DFT results

compound & symmetry & method & result \\
\hline
hexagonal TiAlGe & P-62m & DFT (PBEsol) & lowest optical phonon frequency at Γ (imaginary shown as negative) 102.7 cm-1 \\
rhombohedral TlInO$_2$ & R-3m & DFT (r2SCAN) & calculated lowest direct bandgap 1.382 eV \\
hexagonal LiMgBi & P6$_3$mc & DFT (PBEsol) & lowest optical phonon frequency at Γ (imaginary shown as negative) 43.22 cm-1 \\
tetragonal Pt$_2$IrCu$_3$ & P4/mmm & MACE-MPA-0 (machine-learned potential) & average volume per atom 14 A^3/atom \\